4H-SiC (P63mc), (10-10) surface, 5.4 Å film, hydrogen-capped / DFT (LDA) (remark: doubtful: it includes the strain energy of another functional's geometry) / surface formation energy with respect to the bulk and H$_2$ molecules -0.306 J/m2
Ga2Al2As3Sb (C2) / DFT-PBEsol / calculated maximum gap around the Fermi energy 0.735 eV / calculated ε(lowest unoccupied) − ε(highest occupied) 0.735 eV
In3P2As (C222) / HSEsol / calculated maximum gap around the Fermi energy 0.743 eV / calculated ε(lowest unoccupied) − ε(highest occupied) 0.743 eV
rhombohedral Sb (R$\bar{3}$m), neutral H$_{\mathrm{i}}$ defect, 32-atom cell / TPSS / density of states within about 0.4 eV of the Fermi energy 0.264 states/eV per atom
Zn$_4$S$_3$Te (P3m1), (11$\bar{2}$0) facet, 9.8 Å film / PBE0@PBE / calculated direct band gap 3.300 eV
TaNbP$_4$ (Cm), (010) facet, 9.7 Å film / DFT-HSE06 / WF 4.57 eV
Zr2PdZn, (110) film, about 10 Å thick, with Pt for the outermost Pd / DFT-PBEsol / WF 4.35 eV
PtPd$_3$Ni$_2$Si$_3$ (Amm2), (010) facet, 10.6 Å film / DFT (LDA) / density of states within about 0.2 eV of the Fermi energy 0.319 states/eV per atom
CdSb (Pbca), (010) facet, 8.3 Å film / DFT-PBE / calculated bandgap energy 0.68 eV; vs measured: bulk CdSb (Pbca): band gap = 0.45 eV (298 K)
MnCoB2 (Pmn21), (100) surface, 6.0 Å film / DFT-PBE / avg. NN distance r$_{NN}$ 1.926 angstrom / z$_{max}$ − z$_{min}$ of the slab's atomic positions 4.645 angstrom / minimum interatomic distance 1.768 angstrom
CaN$_2$ (I4/mmm), (100) facet, 9.0 Å film / PBE+D3 / density of states within about 0.2 eV of the Fermi energy 0.586 states/eV per atom
FeSi-type MnSi / DFT-PBE / a-axis lattice constant 4.517 angstrom / density ρ 5.984 g/cm³ / avg. NN distance r$_{NN}$ 2.279 angstrom / minimum interatomic distance 2.279 angstrom; vs measured: a = 4.548 Å (B20 (FeSi type)), density = 5.826 g/cm³ (X-ray)
InAl$_2$As$_3$ (I$\bar{4}$m2), (100) facet, 8.2 Å film / SCAN / electron affinity (EA) 4.11 eV
HfZr$_3$N$_4$ (P$\bar{1}$), Se$_{\mathrm{N}}$ defect (site 5 of 5), 1 in 16 / DFT-PBEsol / density of states within about 0.4 eV of the Fermi energy 0.329 states/eV per atom
FeNiB2 (P21/m), (010) surface, 9.1 Å film / DFT-r2SCAN (remark: doubtful) / density of states within about 0.2 eV of the Fermi energy 0.387 states/eV per atom
1T-SnSe$_2$, 2D sheet, 1 layer / PET-OMat-S (machine-learned potential) (remark: doubtful: it includes the strain energy of another functional's geometry) / formation energy per atom -0.34 eV/atom
cubic NbC, (001) facet, 13.4 Å film / DFT-PBE / avg. NN distance r$_{NN}$ 2.183 angstrom / z$_{max}$ − z$_{min}$ of the slab's atomic positions 11.30 angstrom / minimum interatomic distance 2.075 angstrom
TiCrN$_2$ (P4/mmm), (110) facet, 8.4 Å film / WC / total magnetic moment per atom 0.67 μ_B/atom
BaScO$_2$I (C2/c), Se$_{\mathrm{I}}$ defect, 1 in 6 / DFT-r2SCAN / M$_{tot}$ per cell 1 μB / largest atomic spin magnetic moment 0.714 μB
TaS$_2$ (R$\bar{3}$m), 2D sheet, 4 layers / vdW-DF2 / density of states within about 0.2 eV of the Fermi energy 0.514 states/eV per atom
PtGe4 (P4/nbm), (101) surface, 7.6 Å film / DFT-r2SCAN / calculated bandgap energy 0.00 eV
TiZrSnSiO$_8$ (P$\bar{1}$) / DFT-PBE / reciprocal of the direction-averaged inverse hole effective mass 1.861 m₀ / maximum phonon frequency at Γ (simulation cell) 776.3 cm⁻¹
VSSe (P3m1), sheet, 3 layers / DFT (LDA) / density of states within about 0.2 eV of the Fermi energy 0.749 states/eV per atom
ZnSnSb$_2$ (I$\bar{4}$2d), (110) facet, 6.7 Å film / rev-vdW-DF2 / WF 4.70 eV
MgCu2-type BaRh$_2$, La$_{\mathrm{Ba}}$ defect, 1 in 8 / SevenNet-l3i5 (machine-learned potential) / substitution energy -1.58 eV
NbSe2 (P63/mmc), sheet, 1 layer / DFT-r2SCAN (remark: doubtful: it includes the strain energy of another functional's geometry) / formation energy per atom -0.96 eV/atom
zinc-blende MgO, (110) facet, 11.2 Å film / r2SCAN+rVV10 / electron affinity (EA) 2.25 eV; vs measured: MgO (Fm-3m): electron affinity = 1.2 eV
BeZrB (P$\bar{6}$m2) / DFT-PBEsol / volume 11.5 Å³/atom
HfTiSi$_4$ (Amm2), (010) facet, 3.6 Å film / DFT-PBE / avg. NN distance r$_{NN}$ 2.440 angstrom / z$_{max}$ − z$_{min}$ of the slab's atomic positions 4.662 angstrom / minimum interatomic distance 2.350 angstrom
Li2AuAlAs2 (R3m, #160) / DFT-PBEsol / volume 18.2 Å³/atom
NbSiC$_2$ (P3m1), Zr$_{\mathrm{Nb}}$ defect, 1 in 9 / DFT-PBE / density of states within about 0.4 eV of the Fermi energy 0.426 states/eV per atom
HfZrN$_2$ (P4/mmm) / DFT-PBEsol / density of states within about 0.4 eV of the Fermi energy 0.311 states/eV per atom / ΔH$_{mix}$ relative to HfN (Fm$\bar{3}$m) and ZrN (Fm$\bar{3}$m) 0.489 meV per atom